Computed values

[r2SCAN molecular dynamics] fluorinated monoclinic ZrO2(001), with 7.5 bridging F per nm², recoil ejection of F from the surface, kick along the outward normal to the F atom, which has 2 F-Zr bonds to the surface and is outermost, 1.07 nm² cell at 0 K, one trajectory after a recoil of 8.43 eV (remark: the fragment may still share charge with the slab where its flight was stopped): net upward shift of the fluorine atom 5.94 fs into the trajectory = 0.54 Å, net upward shift of the fluorine atom 12.47 fs into the trajectory = 1.07 Å, net upward shift of the fluorine atom 18.62 fs into the trajectory = 1.52 Å, net upward shift of the fluorine atom 27.01 fs into the trajectory = 2.05 Å, net upward shift of the fluorine atom 36.57 fs into the trajectory = 2.58 Å, net upward shift of the fluorine atom 45.35 fs into the trajectory = 3.02 Å